formula; space group; case; method; remark; surface formation energy [J m-2]
Mn2RuO6; P42/mnm; (210) surface; r²SCAN; may be polar; 1.3
ScMnAu₄; P4/mmm; (112) surface plane; r²SCAN; -; 1.3
Ge3N4; Fddd; (010) surface; r²SCAN; -; 1.5
Ti₃W₆Co; P4/mmm; (105) surface plane; r²SCAN; -; 3.0